First-principles data

compound & symmetry & method & incompressibility [GPa] \\
\hline
CaO$_{6}$SbW & #15 & r2SCAN+U & 106 \\
S$_{7}$Tm$_{5}$ & #12 & r2SCAN & 88 \\
C$_{12}$H$_{10}$N$_{2}$PtS$_{2}$ & #15 & r2SCAN+rVV10 & 12 \\
F$_{6}$InSbZn & #143 & r2SCAN+rVV10 & 20 \\
Hf$_{3}$P$_{2}$Ru$_{3}$Si & #189 & r2SCAN & 230 \\
ClPtSe & #131 & r2SCAN & 37 \\
InSr & #43 & r2SCAN & 30 \\
Ba2CdUO6 & Fm-3m & r2SCAN & 115 \\
C$_{8}$H$_{2}$CdCl$_{2}$O$_{4}$ & #14 & r2SCAN+rVV10 & 16 \\
Y3Ni2In4 & P-6 & r2SCAN & 82 \\
AgNi2VS4 & P-42m & r2SCAN & 40 \\
Al$_{4}$O$_{3}$Zr$_{9}$ & #194 & r2SCAN & 139 \\
Al$_{4}$Mg$_{8}$Sr & #139 & r2SCAN & 47 \\
Sc2SbSe & P-6m2 & r2SCAN & 75 \\
G-phase Ta6Fe16Si7 & Fm-3m & r2SCAN & 193 \\
Ba$_{3}$LiO$_{9}$Ru$_{2}$ & #63 & r2SCAN & 92 \\